DFT results

Calculations on Li$_{3}$Fe$_{2}$CrO$_{6}$ (lithium iron chromium oxide) (C2/m) with r²SCAN+U yield a V/N of 9.0 Å3/atom.

Calculations on RbSbS$_{2}$ (P$\bar{1}$) with diffusion Monte Carlo on cohesion (with LDA's fixed nodes) yield an E$_{coh}$ (DMC) of 3.16 eV per atom.